1. splitting of adsorbed PF₂ into adsorbed PF and one fluorine adatom on the silicon-terminated (10-11) plane of hexagonal MoSi₂: rev-vdW-DF2 (remark: this method missed its lab check; the surface itself rearranges) activation barrier from the adsorbed reactant 0.63 eV
2. Al–acac bond cleavage (Al(acac)* → Al* + acac*) on the Mo(321) facet, acac: acetylacetonate: RPBE//rev-vdW-DF2 (remark: the saddle has no imaginary mode on a rigid slab; DFT didn't follow the whole path) activation barrier from the adsorbed reactant 1.23 eV
3. surface reaction cyclo[C(C(C)(CH₂))CHCHC(CH₂)CHCH](a) → cyclo[C(C(C)(CH))CHCHC(CH₂)CHCH](a) + H(a) on the Ru(0001) facet: rev-vdW-DF2 (remark: this method missed its lab check) activation barrier from the adsorbed reactant 0.72 eV
4. dissociation of adsorbed Ta(C₂H₄)(CH₃)₃Cl into adsorbed Ta(CH₃)₃Cl and C₂H₄ on the Al-terminated Al₃Ta(110) surface: rev-vdW-DF2 (remark: this method missed its lab check; a lower path, on which other bonds change too, may exist) activation barrier from the adsorbed reactant 1.47 eV
5. scission of surface-bound AlH(CH₃) into surface-bound AlH and CH₃ on the Al termination of θ-CuAl₂(001): RPBE//rev-vdW-DF2 activation barrier from the adsorbed reactant 0.66 eV
6. transfer of an hfac ligand from adsorbed AlH(hfac) to the Ir(111) surface to leave adsorbed AlH, hfac: hexafluoroacetylacetonate: rev-vdW-DF2 (remark: this method missed its lab check; a bond is so stretched that an adsorbate may be little more than its pieces) activation barrier from the adsorbed reactant 1.59 eV
7. elementary step CH₂CCHCH* + * → CHCHCCH* + H* on Rh(111): RPBE//rev-vdW-DF2 activation barrier from the adsorbed reactant 0.59 eV
8. the reaction B2* → 2 B* on Al/Ni-terminated NiAl(110): r²SCAN+rVV10//rev-vdW-DF2 (remark: the same calculation in rev-vdW-DF2 missed its lab check; the surface itself rearranges; the saddle has no imaginary mode on a rigid slab) activation barrier from the adsorbed reactant 1.17 eV
9. surface reaction Co(CO)₃_ads → Co(CO)₂_ads + CO_ads at the Al/Co-terminated (110) surface of CoAl: optB88-vdW//rev-vdW-DF2 (remark: the same calculation in rev-vdW-DF2 missed its lab check; an earlier saddle may be higher) activation barrier from the adsorbed reactant 0.37 eV
10. the reaction Al(acac)(CH3)* → Al(CH3)* + acac* on Ni(111), acac: acetylacetonate: RPBE//rev-vdW-DF2 activation barrier from the adsorbed reactant 1.11 eV
11. cleavage of adsorbed CH₃CCH₃ into adsorbed CH₃CCH₂ and one H adatom on the Si-terminated (021) face of TiSi₂ in the C49 structure (lattice constants ordered a < c < b): r²SCAN+rVV10//rev-vdW-DF2 (remark: the same calculation in rev-vdW-DF2 missed its lab check) activation barrier from the adsorbed reactant 0.49 eV
12. reaction SiOC(CH3)(CHC(CH3)(O))* → acac* + Si* on Co/Si-terminated CoSi(100), acac: acetylacetonate: rev-vdW-DF2 (remark: this method missed its lab check) activation barrier from the adsorbed reactant 0.84 eV